Relaxed structures from a DFT study of cyclo[CH(SiI3)CHCHCHCH] adsorbed on Si-terminated ZrSi2(021) (axes c < a < b)

They can include metastable forms and reference structures, such as a clean host or a free molecule. Learned potentials proposed many of the starting structures, and made any amorphous part.

A slab (C5H5I3Si37Zr18), relaxed in rev-vdW-DF2 with the first 30 atoms held:
68
Lattice="9.9472 0 0 -3.7619 9.2084 0 0 0 27.5" pbc="T T F"
Si 2.498 0.55 6
Si 4.559 3.619 6
Si 6.621 6.689 6
Si 7.399 1.712 6.352
Si -0.487 4.781 6.352
Si 1.575 7.851 6.352
Zr 9.669 0.187 7.045
Zr 1.783 3.256 7.045
Zr 3.845 6.326 7.045
Zr 4.782 1.242 7.301
Zr 6.844 4.311 7.301
Zr -1.041 7.381 7.301
Si -0.833 2.787 7.993
Si 1.229 5.856 7.993
Si 3.291 8.926 7.993
Si 2.007 0.879 8.345
Si 4.068 3.949 8.345
Si 6.13 7.018 8.345
Si 5.917 2.707 9.291
Si -1.969 5.777 9.291
Si 0.093 8.846 9.291
Si 8.756 0.8 9.642
Si 0.871 3.869 9.642
Si 2.932 6.939 9.642
Zr 3.141 2.345 10.335
Zr 5.202 5.414 10.335
Zr -2.683 8.484 10.335
Zr 6.14 0.33 10.591
Zr 8.202 3.4 10.591
Zr 0.316 6.469 10.591
Si 0.499 1.881 11.284
Si 2.571 4.966 11.284
Si 4.626 8.029 11.275
Si 5.44 3.036 11.628
Si -2.486 6.124 11.646
Si -0.391 9.163 11.628
Si 7.266 1.814 12.572
Si -0.66 4.897 12.579
Si 1.43 7.936 12.572
Si 2.271 2.929 12.987
Si 4.339 6.032 13.06
Si -3.581 9.05 13.06
Zr 4.63 1.345 13.575
Zr 6.633 4.456 13.61
Zr -1.254 7.522 13.61
Zr -0.382 2.524 13.828
Zr 1.642 5.538 13.828
Zr 3.739 8.625 13.872
Si 1.946 0.951 14.41
Si 3.98 3.979 14.408
Si 5.958 7.135 14.586
Si 7.052 1.977 14.912
Si -0.941 5.087 14.893
Si 1.199 8.072 14.912
H 4.275 1.587 16.052
C 2.038 1.601 16.295
C 3.414 3.652 16.293
C 1.205 2.829 16.419
C 1.962 3.957 16.418
H 0.112 2.805 16.525
H 1.57 4.978 16.524
C 3.468 2.129 16.605
H 1.71 0.76 16.93
H 4.067 4.275 16.928
Si 4.026 1.757 18.39
I 6.314 2.656 18.644
I 0.299 8.507 18.65
I 2.541 2.756 20.075

A slab (C5H5I3Si37Zr18), relaxed in rev-vdW-DF2 with the first 30 atoms held:
68
Lattice="9.9472 0 0 -3.7619 9.2084 0 0 0 27.5" pbc="T T F"
Si 2.498 0.55 6
Si 4.559 3.619 6
Si 6.621 6.689 6
Si 7.399 1.712 6.352
Si -0.487 4.781 6.352
Si 1.575 7.851 6.352
Zr 9.669 0.187 7.045
Zr 1.783 3.256 7.045
Zr 3.845 6.326 7.045
Zr 4.782 1.242 7.301
Zr 6.844 4.311 7.301
Zr -1.041 7.381 7.301
Si -0.833 2.787 7.993
Si 1.229 5.856 7.993
Si 3.291 8.926 7.993
Si 2.007 0.879 8.345
Si 4.068 3.949 8.345
Si 6.13 7.018 8.345
Si 5.917 2.707 9.291
Si -1.969 5.777 9.291
Si 0.093 8.846 9.291
Si 8.756 0.8 9.642
Si 0.871 3.869 9.642
Si 2.932 6.939 9.642
Zr 3.141 2.345 10.335
Zr 5.202 5.414 10.335
Zr -2.683 8.484 10.335
Zr 6.14 0.33 10.591
Zr 8.202 3.4 10.591
Zr 0.316 6.469 10.591
Si 0.505 1.888 11.275
Si 2.568 4.949 11.273
Si 4.636 8.029 11.272
Si 5.426 3.05 11.649
Si -2.472 6.103 11.649
Si -0.426 9.195 11.653
Si 7.242 1.822 12.563
Si -0.65 4.887 12.565
Si 1.403 7.966 12.557
Si 2.232 2.901 13.039
Si 4.332 5.999 13.011
Si -3.543 9.113 13.038
Zr 4.562 1.381 13.624
Zr -1.254 7.533 13.624
Zr 6.675 4.425 13.678
Zr 1.657 5.579 13.777
Zr 3.709 8.633 13.777
Zr -0.39 2.489 13.871
Si 3.951 4.045 14.451
Si 5.997 7.09 14.451
Si 1.833 0.994 14.574
Si 7.034 1.905 14.892
Si -0.803 5.045 14.893
Si 1.191 8.109 14.881
H 3.375 6.641 15.877
C 4.174 4.611 16.35
C 5.556 6.669 16.35
C 4.105 6.15 16.552
C 5.604 4.326 16.694
C 6.361 5.452 16.694
H 5.956 3.334 16.975
H 3.453 4.041 16.959
H 7.412 5.501 16.975
H 5.811 7.552 16.96
Si 3.411 6.617 18.257
I 1.105 5.729 18.371
I 3.362 9.087 18.369
I 4.734 5.729 20.131
